Calculated properties

crystal; space group; method; DOS near E_F (about ±0.2 eV) [states/eV per atom]; spin polarization P close to the Fermi level [%]; Voigt–Reuss–Hill shear modulus [GPa]; VRH Young's modulus [GPa]; elastic tensor component C11 [GPa]; elastic tensor component C12 [GPa]
Co6Hf2B; No. 225; DFT (PBEsol); 0.801; 2.51; 104.3; 269.8; 336.7; 158.6